Calculated properties

[DFT-PBE] rock-salt KF: bulk modulus K = 29 GPa [lab value: bulk modulus 31.8 GPa (cubic, single crystal, 295 K, derived from single-crystal elastic constants)]
[PET-MAD-S 1.6 (machine-learned potential)] ZrTa3C4 (space group Pmmm): bulk modulus K = 245 GPa